Computed values

r2SCAN run on La5B2N6 (3 1 0) (C2/m) finished: work function Φ = 2.06 eV
r2SCAN run on Sc3Au5 (P4/mmm) finished: G-modulus = 47 GPa, Young's modulus of elasticity = 125 GPa
r2SCAN run on Sr2Zr7O16 (R-3), (11-23) surface finished: specific surface energy = 0.94 J m⁻²
r2SCAN+U run on Na3MoO4 (Pmn21) finished: bulk modulus B = 42 GPa
derived from HSE06, and from the study of doping limits (r2SCAN, against HSE06's band edges) run on CuZn2AlSe4 (I-42m) finished: doping-limit window width = 1.07 eV
r2SCANh run on ZnSiAsP (I212121) finished: formation energy = -0.35 eV atom⁻¹
r2SCAN run on weberite-type Ho3TaO7 finished: static dielectric constant = 21.9
r2SCAN run on LaScSi (I4/mmm) finished: largest atom-resolved magnetic moment = 0.25 Bohr magnetons, magnetization = 0.15 T, magnitude of the spin polarisation P at the Fermi energy = 60 %, E(lowest non-FM order) − E(FM) = 6 meV per magnetic atom
HSE06+D3 run on AgCd2InS4 (Pmn21) finished: formation energy = -0.64 eV atom⁻¹
r2SCAN+rVV10 run on Cu24Sb8Te32Cl (Cm), spin-restricted finished: formation energy = -0.05 eV atom⁻¹
r2SCAN run on Ni5Ge3 (1 0 -1) (C2/c), spin-restricted finished: specific surface energy = 1.63 J m⁻²
vdW-DF3-opt2 run on α-tin(II) selenide finished: density = 6.07 g/cc, decomposition energy (negative if stable) = -93 meV/atom [measured: density = 6.18 g/cm³ (orthorhombic distorted rock salt, 300 K)]
RPBE run on TiNbB3 (0 1 0) (Cmcm) finished: RPBE ΔE_ads(*N) = -2.37 eV
r2SCAN+rVV10 run on yttrium hexaboride (Pm-3m), face: (1 0 0) finished: surface energy γ of the (100) face with its energetically favored termination = 2.34 J m⁻², electron work function ϕ of the (100) facet in its energetically favoured termination = 4.51 eV
r2SCAN run on SrIr2Al9 (2 1 1) (I41/amd) finished: specific surface energy = 1.12 J m⁻²
r2SCAN+rVV10 run on Ba2PtSn6 (P-3m1) finished: G-modulus = 25 GPa, Young's modulus of elasticity = 62 GPa
r2SCAN run on SrNiSi3 (I4mm) finished: density = 4.50 g/cc, decomposition energy (negative if stable) = 15 meV/atom, E_coh = 4.53 eV atom⁻¹, DOS at EF = 0.31 per eV per atom
r2SCAN, from the Fermi surface run on Ho2Rh3In (P-3m1) finished: average Drude plasma frequency = 3.06 eV
HSE06 run on pentavanadium octasulfide (C2/m) finished: theoretical min. direct gap = 1.10 eV
r2SCAN run on Co15GeB16 (Cm), germanium dissolved at low concentration (remark: with the Ge on B) finished: dopant heat of solution ΔH_sol = 2.75 eV, E_sol(dopant) at the solubility limit = 2.96 eV, solute misfit volume ΔV = 10.2 Å³, solute-vacancy binding energy = 1.28 eV
LDA against the same mixture relaxed again run on Ru15InB24 (P3m1), compare: mixture finished: LDA energy relative to the mixture of competing phases = 107 meV/atom
HSE06 run on NaLi2BO3 (Pmmn) finished: theoretical band-gap energy = 6.16 eV
r2SCAN+rVV10 run on MgCdZn2Se4 (0 0 1) (I-42m) finished: specific surface energy = 0.64 J m⁻²
r2SCAN run on Er3Si5 (P-62m) finished: G-modulus = 70 GPa, Young's modulus of elasticity = 165 GPa